formula	case	method	remark	binding energy (positive if they attract) (La_Hf(-1) + Li_i(0) → La_Hf–Li_i(-1)) [eV]
monoclinic hafnium oxide	complex formed by a Li interstitial defect and substitutional La on the Hf site (Li_i–La_Hf)	r2SCAN meta-GGA	some electrons of La_Hf–Li_i(-1) may be the host's own	0.17